First-principles data

DFT (r2SCAN) predicts that ScRhIrGa (Pmmm) has a position of the reflectivity dip of 630 nm and a R_min at the reflectivity dip of 48 %.
DFT (r2SCAN) gives La₆NiSn₂ (Fm3̄m) a position of the reflectivity dip of 520 nm and a R_min at the reflectivity dip of 44 %.
DFT (r2SCAN) predicts that La₂NiGa₇ (P4mm) has a position of the reflectivity dip of 400 nm and a R_min at the reflectivity dip of 55 %.
DFT (r2SCAN) gives Na₃Sr(BO₃)₂ (P3̄m1) a position of the reflectivity dip of 580 nm and a R_min at the reflectivity dip of 2 %.